clean (0001) face of Al2O3 in the alpha phase, C atom (bonded to 3 H and Si; C-Si 1.85 Å; one of 2 alike) of intact adsorbed SiMe3(OMe), coverage 0.73 per nm² by r2SCAN ΔSCF on r2SCAN+rVV10 geometries (remark: not checked against measurements; at best metastable, as a reacted form is lower) => core-level C 1s binding-energy shift (relative to C bonded to 3 H and Si in gaseous SiMe3(OMe)) -0.26 eV, initial-state part of the C 1s shift (relative to C bonded to 3 H and Si in gaseous SiMe3(OMe)) 0.62 eV, final-state (screening) part of the C 1s shift (relative to C bonded to 3 H and Si in gaseous SiMe3(OMe)) -0.88 eV
RuAl(110) (clean surface), C atom (in C3H9OSi; bonded to 3 H and Si; one of 3 alike) of reacted SiMe3(OMe) (split into C3H9OSi (on Al and Ru) and CH3 (on Al and Ru)), coverage 1.00 per nm² by RPBE ΔSCF on r2SCAN+rVV10 geometries (remark: not checked against measurements; other products may be lower; the hole is probably overscreened in this small cell) => core-level C 1s binding-energy shift (relative to C bonded to 3 H and Si in gaseous SiMe3(OMe), after adding the adsorbate-free surface's work function) -0.90 eV
α-cristobalite SiO2(101) with 4.9 single silanols per nm², C atom (bonded to 3 H and C; one of 2 alike) of intact adsorbed Mg(EtCp)2, coverage 0.61 per nm² by PBEsol ΔSCF on r2SCAN+rVV10 geometries (remark: not checked against measurements) => core-level C 1s binding-energy shift (relative to C bonded to 3 H and C in gaseous Mg(EtCp)2) -0.92 eV
adsorbate-free Ru(0001), C atom (in C9H9O3Ru; bonded to 3 C and Ru) of the adsorbed product of the step Ru(dmbd)(CO)3 → C9H9O3Ru* + H* (Ru(dmbd)(CO)3 dissociates at a C-H bond of one of the diene's methyls; dmbd = 2,3-dimethylbutadiene), coverage 0.99 per nm² by PBEsol ΔSCF on r2SCAN+rVV10 geometries (remark: not checked against measurements; the product may have lower forms) => core-level C 1s binding-energy shift (relative to C bonded to 3 C and Ru in gaseous Ru(dmbd)(CO)3, after adding the adsorbate-free surface's work function) -0.53 eV